First-principles data

According to optB86b-vdW, Cu2GeSb2S6 in P-42m, no. 111 has an E_f of -0.24 eV per atom.
At the r2SCAN meta-GGA level, Ba2As in R-3m, no. 166 shows an E_f of -1.10 eV per atom.
According to r2SCAN meta-GGA, YZnGaO4 in P-1, no. 2 has an E_f of -2.60 eV per atom.
According to r2SCAN+U, Cu5O4 in Cmmm has an E_f of -0.65 eV per atom.
According to r2SCAN+rVV10, Bi2NiSiS6 in Pnma, no. 62 has an E_f of -0.47 eV per atom.
According to r2SCAN meta-GGA, MgMn4Ge3 in Pnma has an E_f of -0.15 eV per atom.
At the HSE06 hybrid DFT level, FeMoO3 in C2/m shows an E_f of -1.68 eV per atom.
At the r2SCAN meta-GGA level, GeNbO4 in I41md shows an E_f of -2.26 eV per atom.
Measurements on InF3 (R-3c) find a formation enthalpy of -1189 kJ/mol. According to r2SCAN+U, InF3 in R-3c, no. 167 (no spin) has an E_f of -2.82 eV per atom.
At the r2SCAN+U level, Mn2O2(SO4) in R3m, no. 160 shows an E_f of -1.68 eV per atom.
At the r2SCAN meta-GGA level, Mn3C2N in P-6m2 shows an E_f of 0.11 eV per atom.
According to r2SCAN meta-GGA, Sr2ZrSe4 in P21/c, no. 14 has an E_f of -1.98 eV per atom.
At the r2SCAN meta-GGA level, Fe2CuGe in P4/mmm, no. 123 shows an E_f of -0.03 eV per atom.
According to r2SCAN+rVV10, CsMoO3F in P4bm, no. 100 has an E_f of -2.50 eV per atom.
According to r2SCAN meta-GGA, FeTa3N6 in Pna21, no. 33 has an E_f of -0.95 eV per atom.
According to r2SCAN meta-GGA, Mn3BeB16 in P2/m, no. 10 has an E_f of -0.10 eV per atom.
At the r2SCAN+rVV10 level, TiSbSe3 in Pnma, no. 62 shows an E_f of -0.83 eV per atom.
At the r2SCAN+rVV10 level, BiPtS3 in C2/m, no. 12 shows an E_f of -0.34 eV per atom.
According to r2SCAN+rVV10, La2ZnS4 in P21/m has an E_f of -2.06 eV per atom.
At the r2SCAN meta-GGA level, ThAu2P2 in C2/m shows an E_f of -0.75 eV per atom.
At the r2SCAN meta-GGA level, CrTiN2 in R-3m, no. 166 shows an E_f of -1.37 eV per atom.
According to r2SCAN+U, Mo2OF4 in Cc, no. 9 has an E_f of -2.52 eV per atom.
At the r2SCAN meta-GGA level, EuNi3N3 in Pmm2, no. 25 shows an E_f of -0.30 eV per atom.
At the r2SCAN meta-GGA level, Zr6AlGe in P21/m, no. 11 shows an E_f of -0.34 eV per atom.
According to DFT (PBEsol), Hf3Ti2Co2Pd13 in P4/mmm, no. 123 has an E_f of -0.72 eV per atom.
At the DFT (PBEsol) level, SrCoN in Pbcm, no. 57 shows an E_f of -0.56 eV per atom.
At the r2SCAN meta-GGA level, In7Si2 in P21/m shows an E_f of 0.01 eV per atom.
At the r2SCAN+rVV10 level, SnMo2O7 in C2/c, no. 15 shows an E_f of -2.04 eV per atom.
At the r2SCAN+U level, MnV4O5 in C2/m, no. 12 shows an E_f of -2.09 eV per atom.
At the r2SCAN meta-GGA level, BeSc2GaZrN5 in P3m1, no. 156 shows an E_f of -1.56 eV per atom.
According to DFT (PBEsol), Y2MoFe3 in P63/mmc has an E_f of 0.01 eV per atom.
According to r2SCAN meta-GGA, Sc2GaB2 in P4/mbm has an E_f of -0.59 eV per atom.